We ran TASK on a near-interfacial (V_O + NH) defect in a-SiO2/a-InGaZnO4 heterostructure model 2 (1.3 Å into the a-InGaZnO4 from interface 2) (remark: one site in one model; a metastable level in HSE06; the glass itself may hold the carrier; includes a wider rearrangement of the stack; its depth differs with its charge; the same calculation in HSE06 missed its lab check) and found that its defect level (+2/+1) above EV of a-InGaZnO4 is 0.47 eV.